1. orthorhombic Mg5S3SeTe (space group Imm2): CAM-B3LYP (remark: doubtful: it includes the strain energy of another functional's geometry) mixing energy relative to Mg5S3Se2 and Mg5S3Te2 in the Immm structure 11.87 meV/atom